Relaxed structures from a DFT study of Nb on Mo's site at the ⟨100⟩ edge dislocation in Mo (Im-3m)

They can include metastable forms and reference structures, such as a clean host or a free molecule. Learned potentials proposed many of the starting structures, and made any amorphous part.

The defect in the dipole's cell (Mo587Nb), relaxed in PBEsol with the first 382 atoms held:
588
Lattice="33.1361 0 0 0.0801 30.9729 2.2131 0 0 8.8525" pbc="T T T"
Mo 2.434 0.115 2.214
Mo 5.752 0.269 2.214
Mo 12.323 0.321 2.215
Mo 9.05 0.395 2.215
Mo 30.522 2.029 2.214
Mo 17.471 2.063 2.214
Mo 0.67 2.172 2.214
Mo 3.99 2.324 2.214
Mo 14.122 2.3 2.215
Mo 7.349 2.524 2.214
Mo 10.694 2.629 2.215
Mo 22.416 4.029 2.215
Mo 25.617 4.036 2.215
Mo 19.206 4.133 2.215
Mo 28.83 4.128 2.214
Mo 15.973 4.303 2.215
Mo 32.056 4.253 2.214
Mo 2.166 4.386 2.214
Mo 5.458 4.538 2.214
Mo 12.685 4.525 2.216
Mo 8.857 4.796 2.215
Mo 24.039 6.228 2.215
Mo 20.884 6.273 2.215
Mo 27.196 6.273 2.215
Mo 17.724 6.394 2.215
Mo 30.359 6.372 2.214
Mo 0.39 6.494 2.215
Mo 3.573 6.622 2.215
Mo 11.289 6.626 2.218
Mo 14.548 6.554 2.215
Mo 6.757 6.777 2.215
Mo 19.416 8.543 2.215
Mo 22.511 8.459 2.215
Mo 25.614 8.457 2.215
Mo 28.721 8.528 2.214
Mo 31.82 8.642 2.214
Mo 16.344 8.687 2.215
Mo 1.76 8.773 2.214
Mo 13.34 8.846 2.216
Mo 4.787 8.926 2.214
Mo 7.712 9.121 2.216
Mo 10.466 9.086 2.216
Mo 21.018 10.728 2.215
Mo 24.078 10.677 2.214
Mo 27.144 10.715 2.214
Mo 30.202 10.817 2.214
Mo 17.98 10.856 2.215
Mo 0.104 10.951 2.214
Mo 14.979 11.032 2.215
Mo 3.113 11.105 2.214
Mo 12.019 11.245 2.215
Mo 6.087 11.284 2.215
Mo 9.059 11.44 2.216
Mo 22.566 12.93 2.214
Mo 25.606 12.921 2.214
Mo 19.54 13.039 2.215
Mo 28.644 13.005 2.214
Mo 31.664 13.139 2.214
Mo 16.539 13.212 2.215
Mo 1.531 13.295 2.214
Mo 13.554 13.409 2.215
Mo 4.524 13.46 2.214
Mo 7.526 13.598 2.215
Mo 10.556 13.59 2.215
Mo 33.128 15.487 2.214
Mo 2.993 15.645 2.214
Mo 15.066 15.583 2.214
Mo 6.005 15.781 2.215
Mo 9.036 15.83 2.215
Mo 12.066 15.757 2.214
Mo 1.456 17.835 2.215
Mo 13.58 17.935 2.214
Mo 4.477 17.969 2.215
Mo 10.555 18.044 2.214
Mo 7.514 18.054 2.215
Mo 2.918 20.157 2.215
Mo 12.102 20.246 2.214
Mo 5.977 20.26 2.215
Mo 9.043 20.297 2.214
Mo 4.4 22.446 2.214
Mo 7.506 22.517 2.214
Mo 10.61 22.515 2.213
Mo 2.761 24.602 2.214
Mo 5.925 24.702 2.214
Mo 9.081 24.747 2.214
Mo 12.236 24.702 2.214
Mo 4.29 26.847 2.214
Mo 7.504 26.938 2.214
Mo 10.705 26.945 2.214
Mo 2.599 28.945 2.214
Mo 5.874 29.08 2.214
Mo 12.366 29.101 2.214
Mo 9.124 29.161 2.214
Mo 0.778 0.038 4.427
Mo 4.091 0.192 4.427
Mo 13.983 0.196 4.428
Mo 7.407 0.346 4.428
Mo 10.68 0.395 4.428
Mo 32.161 2.1 4.427
Mo 2.322 2.247 4.427
Mo 15.801 2.174 4.428
Mo 5.661 2.414 4.427
Mo 12.339 2.514 4.428
Mo 9 2.595 4.428
Mo 24.013 4.018 4.428
Mo 20.811 4.069 4.428
Mo 27.222 4.077 4.428
Mo 17.583 4.215 4.428
Mo 30.44 4.188 4.428
Mo 0.538 4.319 4.428
Mo 14.342 4.405 4.428
Mo 3.791 4.456 4.427
Mo 7.144 4.661 4.428
Mo 10.455 4.899 4.429
Mo 22.459 6.238 4.428
Mo 25.615 6.241 4.428
Mo 19.301 6.326 4.428
Mo 28.774 6.317 4.427
Mo 31.938 6.432 4.428
Mo 16.128 6.475 4.428
Mo 1.97 6.557 4.427
Mo 12.932 6.615 4.43
Mo 5.148 6.69 4.428
Mo 8.415 6.878 4.427
Mo 24.06 8.447 4.428
Mo 20.96 8.493 4.428
Mo 27.167 8.486 4.428
Mo 17.872 8.609 4.428
Mo 30.271 8.582 4.427
Mo 0.225 8.705 4.427
Mo 3.281 8.844 4.428
Mo 14.824 8.769 4.429
Mo 11.86 8.926 4.429
Mo 6.259 9.002 4.428
Mo 9.098 9.301 4.43
Mo 22.546 10.692 4.428
Mo 25.611 10.685 4.427
Mo 19.496 10.786 4.428
Mo 28.675 10.76 4.427
Mo 16.474 10.94 4.428
Mo 31.725 10.88 4.427
Mo 1.613 11.026 4.427
Mo 13.495 11.123 4.428
Mo 4.602 11.191 4.428
Mo 7.555 11.398 4.428
Mo 10.557 11.389 4.429
Mo 24.086 12.912 4.427
Mo 21.05 12.973 4.428
Mo 27.127 12.953 4.427
Mo 18.036 13.118 4.428
Mo 30.156 13.068 4.427
Mo 0.031 13.216 4.427
Mo 15.046 13.31 4.428
Mo 3.028 13.378 4.427
Mo 6.022 13.54 4.428
Mo 12.062 13.508 4.428
Mo 9.043 13.622 4.428
Mo 31.628 15.407 4.428
Mo 16.56 15.487 4.427
Mo 1.492 15.567 4.427
Mo 4.498 15.715 4.428
Mo 13.567 15.676 4.427
Mo 7.518 15.821 4.428
Mo 10.553 15.811 4.428
Mo 33.089 17.759 4.428
Mo 2.965 17.906 4.428
Mo 5.994 18.022 4.428
Mo 12.071 18.002 4.427
Mo 9.035 18.062 4.428
Mo 1.396 20.094 4.428
Mo 4.446 20.214 4.428
Mo 13.624 20.189 4.427
Mo 7.51 20.289 4.427
Mo 10.575 20.283 4.427
Mo 2.85 22.392 4.428
Mo 5.954 22.488 4.427
Mo 9.06 22.527 4.427
Mo 12.161 22.481 4.427
Mo 4.346 24.657 4.427
Mo 7.506 24.734 4.427
Mo 10.661 24.736 4.427
Mo 2.68 26.786 4.427
Mo 5.898 26.898 4.427
Mo 12.31 26.905 4.427
Mo 9.107 26.956 4.427
Mo 0.96 28.874 4.427
Mo 4.24 29.016 4.427
Mo 14.005 29.014 4.428
Mo 7.503 29.132 4.427
Mo 10.745 29.151 4.428
Mo 32.342 30.936 4.427
Mo 2.434 0.115 6.641
Mo 5.753 0.269 6.64
Mo 12.323 0.321 6.641
Mo 9.05 0.395 6.641
Mo 30.522 2.029 6.641
Mo 17.471 2.063 6.641
Mo 0.67 2.172 6.641
Mo 3.99 2.324 6.64
Mo 14.122 2.3 6.641
Mo 7.349 2.524 6.641
Mo 10.694 2.629 6.641
Mo 22.416 4.029 6.641
Mo 25.617 4.036 6.641
Mo 19.206 4.133 6.641
Mo 28.83 4.128 6.641
Mo 15.973 4.303 6.641
Mo 32.056 4.253 6.641
Mo 2.166 4.386 6.641
Mo 5.458 4.538 6.64
Mo 12.685 4.525 6.642
Mo 8.857 4.797 6.641
Mo 24.039 6.228 6.641
Mo 20.884 6.273 6.641
Mo 27.196 6.273 6.641
Mo 17.724 6.394 6.641
Mo 30.359 6.372 6.64
Mo 0.39 6.494 6.641
Mo 3.573 6.622 6.641
Mo 11.289 6.626 6.643
Mo 14.548 6.554 6.642
Mo 6.757 6.777 6.641
Mo 19.416 8.543 6.641
Mo 22.511 8.459 6.641
Mo 25.614 8.457 6.641
Mo 28.721 8.528 6.641
Mo 31.82 8.642 6.64
Mo 16.344 8.687 6.642
Mo 1.76 8.773 6.64
Mo 13.34 8.846 6.643
Mo 4.787 8.926 6.641
Mo 7.712 9.121 6.642
Mo 10.466 9.086 6.643
Mo 21.018 10.728 6.641
Mo 24.078 10.677 6.641
Mo 27.144 10.715 6.64
Mo 30.202 10.817 6.64
Mo 17.98 10.856 6.641
Mo 0.104 10.951 6.64
Mo 14.979 11.032 6.641
Mo 3.113 11.105 6.64
Mo 12.019 11.245 6.641
Mo 6.087 11.284 6.641
Mo 9.059 11.44 6.642
Mo 22.566 12.93 6.641
Mo 25.606 12.921 6.64
Mo 19.54 13.039 6.641
Mo 28.644 13.005 6.64
Mo 31.664 13.139 6.64
Mo 16.539 13.212 6.641
Mo 1.531 13.295 6.64
Mo 13.554 13.409 6.641
Mo 4.524 13.46 6.64
Mo 7.526 13.598 6.641
Mo 10.556 13.59 6.641
Mo 33.128 15.487 6.64
Mo 2.993 15.645 6.641
Mo 15.066 15.583 6.64
Mo 6.005 15.781 6.641
Mo 9.036 15.83 6.641
Mo 12.066 15.757 6.641
Mo 1.456 17.835 6.641
Mo 13.58 17.935 6.64
Mo 4.477 17.969 6.641
Mo 10.555 18.044 6.64
Mo 7.514 18.054 6.641
Mo 2.918 20.157 6.641
Mo 12.102 20.246 6.64
Mo 5.977 20.26 6.641
Mo 9.043 20.297 6.64
Mo 4.4 22.446 6.641
Mo 7.506 22.517 6.64
Mo 10.61 22.515 6.64
Mo 2.761 24.602 6.641
Mo 5.925 24.702 6.64
Mo 9.081 24.747 6.64
Mo 12.236 24.702 6.64
Mo 4.29 26.847 6.64
Mo 7.504 26.938 6.64
Mo 10.705 26.945 6.64
Mo 2.599 28.945 6.64
Mo 5.874 29.08 6.64
Mo 12.366 29.101 6.641
Mo 9.124 29.161 6.64
Mo 0.778 0.038 8.854
Mo 4.091 0.192 8.854
Mo 13.983 0.196 8.854
Mo 7.407 0.346 8.854
Mo 10.68 0.395 8.855
Mo 32.161 2.1 8.854
Mo 2.322 2.247 8.854
Mo 15.801 2.174 8.855
Mo 5.661 2.414 8.854
Mo 12.339 2.514 8.855
Mo 9 2.595 8.855
Mo 24.013 4.018 8.855
Mo 20.811 4.069 8.854
Mo 27.222 4.077 8.854
Mo 17.583 4.215 8.854
Mo 30.44 4.188 8.854
Mo 0.538 4.319 8.854
Mo 14.341 4.405 8.855
Mo 3.791 4.456 8.854
Mo 7.144 4.661 8.855
Mo 10.456 4.897 8.856
Mo 22.459 6.238 8.855
Mo 25.615 6.241 8.855
Mo 19.301 6.326 8.855
Mo 28.774 6.317 8.854
Mo 31.938 6.432 8.855
Mo 16.128 6.475 8.855
Mo 1.97 6.557 8.854
Mo 12.932 6.615 8.857
Mo 5.148 6.69 8.855
Mo 8.415 6.878 8.854
Mo 24.06 8.447 8.855
Mo 20.96 8.493 8.855
Mo 27.167 8.486 8.854
Mo 17.872 8.609 8.855
Mo 30.271 8.582 8.854
Mo 0.225 8.705 8.854
Mo 3.281 8.844 8.854
Mo 14.824 8.769 8.856
Mo 11.86 8.926 8.856
Mo 6.259 9.002 8.855
Mo 9.098 9.301 8.856
Mo 22.546 10.692 8.854
Mo 25.611 10.685 8.854
Mo 19.496 10.786 8.855
Mo 28.675 10.76 8.854
Mo 16.474 10.94 8.855
Mo 31.725 10.88 8.854
Mo 1.613 11.026 8.854
Mo 13.495 11.123 8.855
Mo 4.602 11.192 8.854
Mo 7.555 11.398 8.854
Mo 10.557 11.389 8.855
Mo 24.086 12.912 8.854
Mo 21.05 12.973 8.854
Mo 27.127 12.953 8.854
Mo 18.036 13.118 8.855
Mo 30.156 13.068 8.854
Mo 0.031 13.216 8.854
Mo 15.046 13.31 8.855
Mo 3.028 13.378 8.854
Mo 6.022 13.54 8.855
Mo 12.062 13.508 8.855
Mo 9.043 13.622 8.855
Mo 31.628 15.407 8.854
Mo 16.56 15.487 8.854
Mo 1.492 15.567 8.854
Mo 4.498 15.715 8.855
Mo 13.567 15.676 8.854
Mo 7.518 15.821 8.855
Mo 10.553 15.811 8.854
Mo 33.089 17.759 8.855
Mo 2.965 17.906 8.854
Mo 5.994 18.022 8.855
Mo 12.071 18.002 8.854
Mo 9.035 18.062 8.854
Mo 1.396 20.094 8.855
Mo 4.446 20.214 8.854
Mo 13.624 20.189 8.854
Mo 7.51 20.289 8.854
Mo 10.575 20.283 8.854
Mo 2.85 22.392 8.854
Mo 5.954 22.488 8.854
Mo 9.06 22.527 8.854
Mo 12.161 22.481 8.854
Mo 4.346 24.657 8.854
Mo 7.506 24.734 8.854
Mo 10.661 24.736 8.853
Mo 2.68 26.786 8.854
Mo 5.898 26.898 8.854
Mo 12.31 26.905 8.854
Mo 9.107 26.956 8.854
Mo 0.96 28.874 8.854
Mo 4.24 29.016 8.854
Mo 14.005 29.014 8.854
Mo 7.503 29.132 8.854
Mo 10.745 29.151 8.854
Mo 32.342 30.936 8.854
Mo 15.673 0.064 2.215
Mo 24.001 1.819 2.215
Mo 20.755 1.887 2.214
Mo 27.249 1.889 2.215
Mo 24.084 15.141 2.214
Mo 21.055 15.216 2.215
Mo 27.118 15.189 2.213
Mo 30.129 15.328 2.215
Mo 18.054 15.39 2.213
Mo 22.565 17.382 2.212
Mo 25.597 17.365 2.217
Mo 28.6 17.51 2.214
Mo 19.569 17.565 2.215
Mo 31.591 17.679 2.215
Mo 16.583 17.764 2.214
Mo 24.074 19.523 2.219
Mo 21.112 19.727 2.209
Mo 27.044 19.679 2.219
Mo 18.148 19.942 2.214
Mo 30.013 19.866 2.215
Mo 33.018 20.024 2.215
Mo 15.142 20.119 2.213
Mo 25.445 21.847 2.234
Mo 22.694 21.895 2.189
Mo 19.8 22.118 2.21
Mo 28.346 22.052 2.214
Mo 31.362 22.203 2.214
Mo 1.301 22.334 2.215
Mo 16.784 22.287 2.212
Mo 13.708 22.431 2.213
Mo 26.345 24.202 2.203
Mo 18.583 24.42 2.212
Mo 29.546 24.353 2.21
Mo 32.729 24.482 2.215
Mo 15.402 24.58 2.212
Mo 24.193 26.179 2.2
Mo 27.634 26.418 2.209
Mo 20.461 26.462 2.231
Mo 30.945 26.587 2.213
Mo 1.061 26.722 2.214
Mo 17.164 26.671 2.214
Mo 13.92 26.841 2.214
Mo 22.42 28.392 2.245
Mo 25.755 28.434 2.208
Mo 29.113 28.638 2.215
Mo 19.003 28.685 2.214
Mo 32.443 28.801 2.214
Mo 15.653 28.909 2.214
Mo 24.074 30.593 2.215
Mo 20.79 30.685 2.222
Mo 27.36 30.69 2.211
Mo 17.438 30.914 2.214
Mo 30.679 30.854 2.214
Mo 21.804 24.289 2.281
Mo 22.378 1.834 4.429
Mo 25.622 1.841 4.428
Mo 19.112 1.97 4.426
Mo 28.881 1.954 4.428
Mo 25.603 15.149 4.427
Mo 22.567 15.162 4.427
Mo 19.553 15.299 4.427
Mo 28.624 15.256 4.427
Mo 24.081 17.345 4.427
Mo 27.103 17.427 4.427
Mo 21.061 17.464 4.427
Mo 30.096 17.593 4.428
Mo 18.077 17.663 4.427
Mo 15.086 17.857 4.427
Mo 22.571 19.577 4.426
Mo 25.573 19.571 4.427
Mo 19.633 19.848 4.426
Mo 28.527 19.779 4.427
Mo 31.511 19.95 4.428
Mo 16.649 20.034 4.427
Mo 24.021 21.668 4.425
Mo 21.266 22.026 4.425
Mo 26.863 21.963 4.427
Mo 29.837 22.131 4.428
Mo 18.298 22.201 4.426
Mo 32.893 22.271 4.428
Mo 15.25 22.365 4.427
Mo 24.66 24.105 4.429
Mo 20.16 24.345 4.425
Mo 27.935 24.281 4.427
Mo 31.129 24.419 4.428
Mo 1.175 24.544 4.427
Mo 16.987 24.498 4.427
Mo 13.82 24.648 4.427
Mo 22.621 26.087 4.427
Mo 25.935 26.311 4.428
Mo 29.301 26.509 4.428
Mo 18.79 26.575 4.427
Mo 32.572 26.656 4.427
Mo 15.538 26.759 4.428
Mo 24.103 28.393 4.427
Mo 20.757 28.499 4.428
Mo 27.441 28.546 4.428
Mo 30.785 28.722 4.428
Mo 17.319 28.802 4.427
Mo 22.438 30.61 4.427
Mo 25.715 30.623 4.428
Mo 19.127 30.793 4.427
Mo 29.024 30.774 4.428
Mo 15.673 0.063 6.641
Mo 24.002 1.82 6.641
Mo 20.754 1.886 6.641
Mo 27.248 1.89 6.641
Mo 24.085 15.141 6.64
Mo 21.055 15.216 6.639
Mo 27.118 15.189 6.64
Mo 30.129 15.328 6.64
Mo 18.054 15.39 6.642
Mo 22.565 17.382 6.641
Mo 25.597 17.365 6.637
Mo 28.6 17.51 6.642
Mo 19.568 17.565 6.638
Mo 31.591 17.679 6.641
Mo 16.582 17.764 6.641
Mo 24.074 19.523 6.633
Mo 21.112 19.727 6.644
Mo 27.045 19.679 6.635
Mo 18.147 19.942 6.638
Mo 30.013 19.866 6.641
Mo 33.018 20.024 6.641
Mo 15.142 20.119 6.641
Mo 25.445 21.847 6.619
Mo 19.8 22.119 6.64
Mo 28.346 22.052 6.641
Mo 31.362 22.203 6.641
Mo 1.301 22.334 6.641
Mo 16.784 22.287 6.641
Mo 13.708 22.431 6.641
Mo 21.804 24.29 6.568
Mo 18.582 24.42 6.642
Mo 29.546 24.352 6.644
Mo 32.728 24.482 6.639
Mo 15.402 24.58 6.641
Mo 27.635 26.418 6.646
Mo 20.459 26.461 6.621
Mo 30.946 26.587 6.642
Mo 1.06 26.722 6.64
Mo 17.164 26.671 6.64
Mo 13.92 26.84 6.641
Mo 22.421 28.392 6.609
Mo 25.755 28.435 6.648
Mo 29.113 28.638 6.641
Mo 19.002 28.686 6.64
Mo 32.443 28.801 6.641
Mo 15.653 28.909 6.641
Mo 24.074 30.592 6.641
Mo 20.789 30.685 6.633
Mo 27.359 30.691 6.645
Mo 17.437 30.914 6.64
Mo 30.679 30.855 6.641
Mo 22.694 21.894 6.661
Mo 26.344 24.201 6.654
Mo 24.193 26.18 6.654
Mo 22.378 1.834 8.852
Mo 25.622 1.841 8.854
Mo 19.112 1.97 8.855
Mo 28.881 1.954 8.854
Mo 25.603 15.149 8.853
Mo 22.567 15.161 8.853
Mo 19.553 15.299 8.854
Mo 28.624 15.256 8.853
Mo 24.078 17.345 8.853
Mo 27.104 17.425 8.853
Mo 21.06 17.462 8.853
Mo 30.095 17.594 8.854
Mo 18.075 17.664 8.853
Mo 15.085 17.856 8.853
Mo 25.582 19.545 8.853
Mo 22.574 19.584 8.852
Mo 19.633 19.846 8.853
Mo 28.524 19.785 8.854
Mo 31.511 19.948 8.854
Mo 16.651 20.036 8.853
Mo 24.13 21.614 8.852
Mo 21.295 22.028 8.852
Mo 26.876 21.974 8.853
Mo 29.846 22.123 8.854
Mo 18.311 22.206 8.852
Mo 32.896 22.272 8.854
Mo 15.254 22.366 8.853
Nb 23.633 24.135 8.852
Mo 20.228 24.341 8.852
Mo 27.965 24.28 8.854
Mo 31.138 24.417 8.854
Mo 1.177 24.544 8.853
Mo 17.009 24.503 8.853
Mo 13.825 24.648 8.853
Mo 25.826 26.237 8.854
Mo 22.239 26.33 8.852
Mo 29.301 26.514 8.854
Mo 18.817 26.571 8.853
Mo 32.573 26.655 8.853
Mo 15.546 26.759 8.854
Mo 24.076 28.395 8.854
Mo 20.713 28.548 8.853
Mo 27.41 28.52 8.854
Mo 30.782 28.724 8.854
Mo 17.326 28.798 8.853
Mo 22.44 30.601 8.854
Mo 25.712 30.621 8.854
Mo 19.122 30.799 8.854
Mo 29.017 30.772 8.854
